Simulation summary

R3m GeTe(11-20) on P-3m1 ZrSe2(0001)
functional: r2SCAN+rVV10
W_sep: 0.30 J/m2
shortest film–substrate distance: 3.31 Å
interface dipole: -0.63 eV